DFT results

Calculations on Ba2TiSiP4 in C2 with DFT (r2SCAN) yield a calculated electronic band gap of 0.49 eV. Calculations on the rhombohedral tellurium trioxide (21-31) surface in R-3c, No. 167 with DFT (r2SCAN) yield a surface energy γ of 1.32 J/m². Calculations on monoclinic Hf2NiO5 in P21/c, No. 14 with r2SCAN+U yield a maximum atomic magnetic moment μ_max of 1.66 μ_B, a saturation magnetisation μ_0M_s of 0.00 T and an energy advantage of parallel spin alignment over the best alternative arrangement of -55 meV per magnetic atom. Calculations on monoclinic MoAl2O6 in C2, No. 5 with DFT (r2SCAN) yield a ρ_calc of 2.92 g/cm3, a decomposition energy (negative if stable) of 145 meV per atom and an E_coh per atom of 5.95 eV/atom. With DFT (r2SCAN), we obtain for tetragonal iron digermanide in I4/mcm, No. 140 a bulk modulus of 118 GPa. Calculations on orthorhombic Au5Fe2As3 in Cmc21, No. 36 with r2SCAN+rVV10 yield a maximum atomic magnetic moment μ_max of 2.90 μ_B, a saturation magnetisation μ_0M_s of 0.00 T, a magnitude of the spin polarisation P at the Fermi energy of 0.00 % and an energy advantage of parallel spin alignment over the best alternative arrangement of -36 meV per magnetic atom. With DFT (r2SCAN), we obtain for orthorhombic Sc2LaGe3 in Pnma, No. 62 a total magnetic moment per atom of 0.00 μB/atom. With r2SCAN+rVV10, we obtain for orthorhombic Ga2FeS5 in Pmn21, No. 31 a maximum atomic magnetic moment μ_max of 3.20 μ_B, a saturation magnetisation μ_0M_s of 0.00 T and an energy advantage of parallel spin alignment over the best alternative arrangement of -167 meV per magnetic atom.